Calculated properties

[PBEsol] cubic strontium molybdenum trioxide, using the BaMoO3 cell parameters: DOS within ~0.2 eV of E_F = 0.374 states/eV per atom, VRH shear modulus G = 74.83 GPa, VRH-averaged elastic modulus E = 195.2 GPa, c11 = 296.8 GPa, c12 = 100.6 GPa, c44 = 62.36 GPa [experiment: unstrained SrMoO3 (cubic perovskite, Pm-3m): shear modulus = 70 GPa]
[PBEsol] RbLaTi2S6 in P4/mmm: theoretical band gap = 0.00 eV
[PBE] TiSSe in Imm2 (remark: doubtful: it includes the strain energy of another functional's geometry): ΔH_f = -1.11 eV per atom
[PBE] tantalum(III) nitride in P63/mmc: DOS within ~0.2 eV of E_F = 0.171 states/eV per atom, average Fermi velocity = 4.097 10⁵ m/s
[PBEsol] Ca2FeTeO6 in Fm-3m, on the lattice of Sr2FeTeO6 (remark: doubtful): DOS within ~0.2 eV of E_F = 0.298 states/eV per atom, spin polarisation near the Fermi level = -92.08 %
[PBEsol] MoSSe, two-dimensional structure, in-plane ε_xx = ε_yy = +1%: mean NN distance = 2.437 angstrom, distance between the outermost atomic planes = 3.480 angstrom, shortest S nearest-neighbour distance = 2.387 angstrom, maximum distance from S to its first-shell neighbors = 2.402 angstrom
[LAK] BiPSe4 in Cmcm: V/N = 32.8 Å^3/atom
[HSE06@PBE] WMo3S6Se2 in Cm: theoretical band gap = 1.33 eV
[r2SCAN] ScGeSbTe4, sheet (remark: doubtful): electron affinity (EA) = 4.49 eV
[PBE] Li2SbNbO6 in R-3: CBM effective mass = 0.66 m₀
[revPBE+U+D4] Mg3ZnO4 in Pm-3m, shear strain of +2.25% between the [001] and [110] directions: theoretical band gap = 2.77 eV
[EAM (force field)] Co2PtCu4 in R3m (remark: without LO-TO splitting): highest-frequency Γ mode without LO–TO splitting = 282 cm⁻¹